r2SCAN+rVV10 on rescaled r2SCAN geometries run on CoSi₂ in Fm3̄m, no. 225, bound F–vacancy pair, with the vacancy on the Co site, (remark: not checked against measurements) finished: log10 of the vacancies per host atom needed to trap half of the F (100 °C) = -16.8, log10 of the vacancies per host atom needed to trap half of the F (400 °C) = -9.3, log10 of the vacancies per host atom needed to trap half of the F (800 °C) = -5.8
r2SCAN ΔSCF run on monoclinic ZrO₂, Hf_Zr–Hᵢ pair, charge +1, atom: O with 1 H at 0.98 Å, 1 Hf at 2.18 Å, 2 Zr at 2.22 to 2.31 Å and 1 O at 2.60 Å, 1.0 Å from the defect (remark: such values missed their lab check) finished: core-level O 1s binding-energy shift (relative to the same site in the perfect crystal) = 2.45 eV, core-level O 1s binding-energy shift (relative to the mean over O's sites in the perfect crystal) = 2.23 eV, initial-state part of the O 1s shift (relative to the same site in the perfect crystal) = 1.64 eV, final-state (screening) part of the O 1s shift (relative to the same site in the perfect crystal) = 0.81 eV
PBE0-D3(BJ)/SMD//B3LYP-D4 run on Ti-O bond cleavage of cluster Ti(OH)₃-OTi(OH)₃ (modelling TiO₂) by aqueous oxalic acid, 1 M etchant, 3 more waters treated explicitly, bond from the metal to the incoming group forms first (remark: this method missed its lab check; the change with temperature is unreliable; the metal has fewer neighbors than in many solids, so may react far more easily than its film; the metal may hold too few waters; ωB97M-V's barriers on metals are below measured ones; forms with a further bridge, which can be much lower, were left out) finished: log10 of the Eyring rate per bond in s⁻¹ (80 °C, 1 mol/L of etchant) = 4.4
LAK on r2SCAN geometries run on amorphous GaZnO_x (Ga/Zn = 1/5), Zn atom (neighbours O at 1.93, 1.93 and 2.00 Å; nearest metal Ga at 2.83 Å; 2.03 Å from the defect) at an O vacancy (charge +1; the missing O was bonded to 1 Ga and 3 Zn; nearest metals Ga at 1.7 Å, Zn at 2.0 Å, Zn at 2.6 Å, Zn at 2.8 Å and Ga at 3.2 Å) (remark: a learned potential made the glass; this form is never the stable one in HSE06) finished: net s spin on the atom (in its PAW sphere) = 0.022 electrons, net p spin on the atom (in its PAW sphere) = 0.037 electrons, net d spin on the atom (in its PAW sphere) = 0.016 electrons
r²SCAN run on zincblende GaP in F4̄3m, no. 216, Te_P–Hᵢ pair, charge 0, C3v symmetry, local vibrational mode: the highest of 2, mainly a stretch of Ga-H (remark: the cell may be too small) finished: share of the mode's kinetic energy (on the defect's H) = 0.99, angle of the motion from a ⟨111⟩ direction (for the defect's H) = 0 degrees
RPBE run on Mo diffusion along the Σ3 (112)[1-10] symmetric tilt grain boundary in bcc W (remark: the same calculation in r2SCAN missed its lab check) finished: activation energy including any defect formation (along [1-10]) = 4.38 eV, activation energy including any defect formation (along [11-1]) = 4.19 eV, activation energy in the easiest direction minus the bulk's = -0.64 eV, activation energy in the easiest direction minus the bulk's, plus the segregation energy = -0.67 eV
LDA run on layered hexagonal (held flat) AlN with Be on 12.5% of the cation sites and Ti on 12.5% of the cation sites, stress-free, one quasi-random Al36Be6Ti6N48 cell (remark: not checked against measurements) finished: lattice constant a = 3.255 Å, lattice constant c = 4.140 Å
HSE06-D3(BJ)//r2SCAN+rVV10 run on fluorinated m-HfO₂(1̄11), F areal density 18.3 × 10¹⁴ cm⁻², reaction HfH2* + F* + H2(g) → HfH3* + HF(g) at a top Hf atom (originally bonded to 6 F; already out on the surface, 6.3 Å from its lattice site), on a reconstructed surface, cell area 1.31 nm² (remark: not checked against measurements; includes a rearrangement of the surface; the surface has many rebuilt forms, and lower ones may exist; the surface is metastable, as it has a lower form) finished: reaction energy of the ligand's uptake = 1.41 eV